Q: What does CCSD(T)//PBE0-D3(BJ) give for the gas-phase reaction TaF4I → TaF4 + I?
A: The ΔH$_{diss}$(298 K) of the bond is 265.1 kJ/mol.